We ran DFT (LDA) on cubic In4SbP3 (P-43m) and found that its alloy formation enthalpy from the F-43m parent compounds InP and InSb is 41.27 meV per atom.
We ran DFT-PBEsol on cubic In4Sb3P (P-43m) and found that its alloy formation enthalpy from the F-43m parent compounds InP and InSb is 33.26 meV per atom.